Within HISS+SOC, trigonal Sn2GeSi5 (P3m1, trigonal) (biaxially strained by -0.8% in the (0001) plane) is found to have a ΔE vs. the undeformed cell of 1.894 meV atom⁻¹ and an average of the two in-plane principal stresses (tension taken as positive) of -1.630 GPa.
Within PET-OMAD-S+D3(BJ) (machine-learned potential), rhombohedral InGa5BAs7 (R3m, rhombohedral) (uniaxial strain ε = +1.5% along [0001]) is found to have a ΔE vs. the undeformed cell of 2.048 meV atom⁻¹ and a σ_uniaxial (tensile > 0) of 2.007 GPa.
Within PBEsol, tetragonal GeSi7 (P-4m2, tetragonal) (uniaxial strain ε = -4.5% along [001]) is found to have a ΔE vs. the undeformed cell of 14.12 meV atom⁻¹ and a σ_uniaxial (tensile > 0) of -4.614 GPa.
Within MACE-MPA-0 (machine-learned potential), tetragonal AgZnAsO4 (I-4, tetragonal) (biaxially strained by -0.75% in the (001) plane) is found to have a ΔE vs. the undeformed cell of 0.415 meV atom⁻¹ and an average of the two in-plane principal stresses (tension taken as positive) of -0.564 GPa.
Cd3Zn2Se3STe (Cm) (+2% uniaxial strain along [010]) was studied in Stillinger-Weber (force field), where its ΔE vs. the undeformed cell equals 2.590 meV atom⁻¹ and its σ_uniaxial (tensile > 0) equals 1.576 GPa.
CuGeP2 (I-42d) (+2% biaxial strain in the (001) plane) was studied in PET-OMat-S (machine-learned potential), where its ΔE vs. the undeformed cell equals 3.921 meV atom⁻¹ and its average of the two in-plane principal stresses (tension taken as positive) equals 1.655 GPa.
tetragonal PbTiO3 (P4mm) (+1% biaxial strain in the (100) plane) was studied in LDA, where its ΔE vs. the undeformed cell equals 1.737 meV atom⁻¹ and its average of the two in-plane principal stresses (tension taken as positive) equals 2.219 GPa.
tetragonal AgAlSnS4 (I-4, tetragonal) (biaxially strained by +0.8% in the (001) plane) was studied in PBEsol, where its ΔE vs. the undeformed cell equals 0.293 meV atom⁻¹ and its average of the two in-plane principal stresses (tension taken as positive) equals 0.251 GPa.
Within LAK, rhombohedral BaCaS2 (R-3m, rhombohedral) (biaxially strained by +1.6% in the (0001) plane) is found to have a ΔE vs. the undeformed cell of 4.044 meV atom⁻¹ and an average of the two in-plane principal stresses (tension taken as positive) of 1.423 GPa.
Within PBEsol, zinc-blende SiGe (uniaxial strain ε = +2.4% along [001]) is found to have a ΔE vs. the undeformed cell of 4.220 meV atom⁻¹ and a σ_uniaxial (tensile > 0) of 2.668 GPa.
orthorhombic GaBiO4 (Cmmm, orthorhombic) (sheared by +2.25% between the [100] and [001] axes) was studied in r2SCAN, where its ΔE vs. the undeformed cell equals 1.183 meV atom⁻¹ and its shear stress equals 1.435 GPa.
cubic Rb4ClBr3 (Pm-3m, cubic) (uniaxial strain ε = +1.2% along [110]) was studied in PBEsol+D3(BJ), where its ΔE vs. the undeformed cell equals 0.212 meV atom⁻¹ and its σ_uniaxial (tensile > 0) equals 0.151 GPa.